{"formula": "amorphous InGaZnO₄", "case": "O atom (bonded to 3 In and 1 Zn; 3.18 Å from the defect) at an O vacancy holding two H (charge 0; as two H on metals; the missing O was bonded to 1 Ga and 3 Zn; nearest metals Zn at 1.7 Å, Zn at 1.9 Å, Zn at 2.5 Å, Ga at 3.1 Å and In at 3.4 Å)", "xc": "LAK on r²SCAN geometries", "remark": "such values missed their lab check; a learned potential made the glass", "¹⁷O NMR quadrupolar coupling parameter C_Q [MHz]": -2.98}